DFT results

According to r2SCAN with spin–orbit coupling, PaRb3S6Sn2 (C2/m) has a valence-band spin splitting of 0.00 meV, a linear spin-splitting coefficient for holes of 0.00 eV Å, a conduction-electron spin splitting of 0.00 meV and a CB spin-splitting coefficient α of 0.00 eV Å. At the r2SCAN+U level, Ba2FeNbO6 (P-3m1) shows a volume per atom of 13.8 A^3/atom.